Computed values

## monoclinic Y₄CuAg₃Sn₂ (space group Cm)
DFT-PBEsol results
remark: doubtful: the cell and its end members may not have kept one structure
ΔE_mix vs. Cmmm Y₂Cu₂Sn and Cmmm Y₂Ag₂Sn: 11.02 meV per atom